CaCu2O3 (Pmmn), -3% uniaxial strain along [100]
functional: HISS
V/N: 12.0 Å³ per atom